Computed values

PET-MAD-S 1.6 (machine-learned potential) run on orthorhombic Ga5AlSb6 (space group C222), -4.5% biaxial strain in the (001) plane, other dimensions held finished: strain-induced change in total energy = 45.21 meV per atom, mean in-plane stress (negative in compression) = -6.183 GPa
WC run on monoclinic TaNb3P4 (space group C2), +2.25% uniaxial strain along [100], other dimensions held finished: strain-induced change in total energy = 10.56 meV per atom, applied uniaxial stress (σ > 0 for tension) = 9.331 GPa
r2SCAN meta-GGA run on HfTe5, sheet, +1.5% biaxial strain in its plane finished: strain-induced change in total energy = 4.485 meV per atom, average in-plane stress σ_2D (+ tensile, − compressive) = 1.028 N/m
PET-OMAD-S (machine-learned potential) run on hexagonal MgZn2O3 (space group P63mc), +2.4% uniaxial strain along [1-100] finished: strain-induced change in total energy = 2.470 meV per atom, applied uniaxial stress (σ > 0 for tension) = 2.865 GPa
DFT-LDA run on hexagonal TlScS2 (space group P63/mmc), +2% biaxial strain in the (0001) plane, other dimensions held finished: strain-induced change in total energy = 7.418 meV per atom, mean in-plane stress (negative in compression) = 2.653 GPa
DFT (PBEsol) run on antifluorite K2O (space group Fm-3m), -1.6% uniaxial strain along [111] finished: strain-induced change in total energy = 0.475 meV per atom, applied uniaxial stress (σ > 0 for tension) = -0.416 GPa
PBE+D3(BJ) run on trigonal MoSeTe (space group P3m1), -1.5% biaxial strain in the (0001) plane finished: strain-induced change in total energy = 6.207 meV per atom, mean in-plane stress (negative in compression) = -2.997 GPa
PET-OMat-S (machine-learned potential) run on beta-FeP4 (space group C2/c), -4.5% biaxial strain in the (001) plane finished: strain-induced change in total energy = 72.44 meV per atom, mean in-plane stress (negative in compression) = -19.52 GPa
DFT (PBE) run on 2H delafossite CuGaO2, +3% biaxial strain in the (0001) plane finished: strain-induced change in total energy = 14.79 meV per atom, mean in-plane stress (negative in compression) = 6.813 GPa
MACE-MPA-0 (machine-learned potential) run on orthorhombic PbZrO3 (space group Amm2), +2% biaxial strain in the (001) plane finished: strain-induced change in total energy = 9.078 meV per atom, mean in-plane stress (negative in compression) = 4.685 GPa
DFT (PBE) run on orthorhombic TaTi3Si2Ge2 (space group Pmmm), -1.5% biaxial strain in the (100) plane finished: strain-induced change in total energy = 4.644 meV per atom, mean in-plane stress (negative in compression) = -2.930 GPa
MACE-MPA-0 (machine-learned potential) run on monoclinic CoNi3GeSi3 (space group Pm), +1% biaxial strain in the (001) plane finished: strain-induced change in total energy = 1.884 meV per atom, mean in-plane stress (negative in compression) = 2.393 GPa